Calculated properties

[HSE06 + SOC] Hg2Ge2AsP3 (space group C2): intrinsic thermopower at 300 K = -523 μV K⁻¹, intrinsic thermopower at 600 K = -295 μV K⁻¹, intrinsic thermopower at 900 K = -197 μV K⁻¹